Simulation summary

We ran HSE06 hybrid DFT on Mg incorporated on the Si sublattice paired with O incorporated on the N sublattice (Mg_{Si}–O_{N}) in beta-Si₃N₄ (P6₃/m) (charge 0, spin 1/2, on the N site with 3 Si at a mean 1.74 Å, about C1 symmetry, nucleus: N with 3 Si at 1.74 to 1.76 Å, 2.79 Å from the atom with the most spin) and found that its ¹⁴N isotropic hyperfine coupling constant is 7.00 MHz, its ¹⁴N anisotropic hyperfine constant b (A∥ = a + 2b) is 4.57 MHz, its quadrupolar coupling constant C_Q for nitrogen-14 is -1.56 MHz, its asymmetry parameter of the electric-field-gradient (EFG) tensor is 0.17, its atomic spin population (Voronoi partitioning) is 0.079 electrons and its PAW-sphere s spin population of the atom is 0.003 electrons.